Calculated properties

At the HSE06 level, Sr2PtH4 in I4/mmm (+1% biaxial strain in the (001) plane) shows a computed band gap of 1.4 eV. According to optB88-vdW, LaPdGa3 in I4mm has a near-Fermi-level density of states (DOS, window half-width ≈ 0.2 eV) of 0.459 states/eV per atom.